## NiAg2Cu4 in R3m, (11-20) surface, 4.0 Å film
EAM (force field) results
specific surface energy: 1.46 J/m²

## Ba$_{8}$Rh$_{3}$Ag in R$\bar{3}$m, rhombohedral, neutral point defect Va$_\text{Ba}$ (next to 3 Rh), 24-atom host supercell
BEEF-vdW results
electronic density of states near the Fermi level (within about 0.4 eV): 0.711 states/eV per atom

## CdHfF6, (001) film, about 8 Å thick, with Br for the outermost F
optPBE-vdW results
electron affinity χ: 4.91 eV

## Fe2AlGe in Fm-3m
TM results
electronic density of states near the Fermi level (within about 0.4 eV): 0.851 states/eV per atom
near-E$_{F}$ spin polarization: -13.10 %
maximum site-projected spin moment: 0.096 μ_B